LDA gives Pb2SeTe in Fd-3m (remark: doubtful: it includes the strain energy of another functional's geometry) an energy relative to the Imma order of -15.09 meV/atom.